First-principles data

HSE06 on r2SCAN+rVV10 geometries run on P21/c phase of HfO2, clamped to the polar phase's (101) plane at +1% biaxial strain, in its own lowest orientation (remark: not checked against measurements; the monoclinic phase is strongly distorted) finished: energy relative to the polar Pca21 film = 27.1 meV per formula unit
rev-vdW-DF2 run on PF2O* dissociation to PF2* + O* at the (110) surface of molybdenum (remark: not checked against measurements) finished: reaction energy (each species adsorbed separately) = -0.83 eV
scalar-relativistic LDA run on two-atom system of uncharged Mo and Hf in free space, lowest electronic state found, head-on collision, by centre-of-mass energy (remark: not checked against measurements; lacks spin-orbit coupling, which matters here) finished: distance of closest approach (at 1 eV) = 1.669 Å, distance of closest approach (at 3 eV) = 1.620 Å, distance of closest approach (at 10 eV) = 1.508 Å, distance of closest approach (at 30 eV) = 1.352 Å, distance of closest approach (at 100 eV) = 1.137 Å
RPBE//rev-vdW-DF2 run on the reaction Ni(iPr-amd)2* → Ni(CH3CH(CH2)NC(CH3)NCH(CH3)CH3)(iPr-amd)* + H* on Al/Ni-terminated NiAl(110) precovered with 21.9 Ni per nm², 1.64 nm² cell, iPr-amd: N,N'-diisopropylacetamidinate (remark: the barrier may be far too high, as the path may not begin at the reactant's lowest pose; the clean surface was searched harder than the layer; it binds differently on the clean surface) finished: energy of the transition state less that on the clean surface, both relative to the gas = -1.44 eV
PBE0-D3(BJ)//ωB97X-D3(BJ) run on gas-phase reaction PtCl2(CO)2 + CH3OH → Pt(CH3O)Cl(CO)2 + HCl (remark: the same calculation in ωB97M-V missed its lab check on activation energies; one step's saddle wasn't found in DFT) finished: transition-state enthalpy at 298 K (relative to the separated reactants, singlet path, step 1 of 2) = 98.8 kJ/mol
r2SCAN on r2SCAN+rVV10 geometries run on clean (100)-oriented TiN surface, surface N atom (bonded to 5 Ti, and to Ru of the adsorbate; 0.2 Å below the adsorbate-free surface's top heavy atom) beside the adsorbed product of the step RuCp2 → Ru(C5H5)* + C5H5*, coverage 0.86 per nm² (remark: the product may have lower forms) finished: Bader charge of N (ground state) = -1.62 e, Bader charge of N (with the core hole, counting its charge) = -1.39 e
HISS run on S vacancy near the a-Al2O3/monolayer-MoS2 interface, 1.5 Å into the monolayer MoS2 from interface 1, total charge 0, reaction: the S vacancy + H2 → 2 H on its cations (remark: one path at one site in one model; a lower spin state wasn't relaxed; not checked against measurements) finished: energy of the transition state relative to the neutral site alone and H2 in the gas = 0.55 eV
HISS run on O vacancy–SH complex near the amorphous SiO2/amorphous InGaZnO4 interface (model 2), 0.5 Å into the amorphous InGaZnO4 from interface 1 (remark: one site in one model; includes a wider rearrangement of the stack; a lower structure may be missing; the passivant doesn't stay bonded at the defect; not checked against measurements) finished: binding energy (positive if bound) relative to a free SH radical (Fermi level at the VBM of amorphous InGaZnO4) = 0.85 eV, binding energy (positive if bound) relative to a free SH radical (Fermi level at mid-gap of amorphous InGaZnO4) = 2.63 eV